DFT results

With PBEsol+D3, we obtain for a nanosheet of monoclinic InSe (space group C2/m, No. 12) (1 layer thick) an ionization potential of 5.5 eV.